First-principles data

## Ce4C2Br5 (Immm)
r²SCAN+rVV10 results
formation energy: -1.60 eV/atom

## MnFe14Co (Cmmm)
DFT-r2SCAN results
first-neighbor distance r(Fe–Fe): 2.45 Å
minimum iron–cobalt bond distance d_min: 2.47 Å
minimum manganese–iron bond distance d_min: 2.49 Å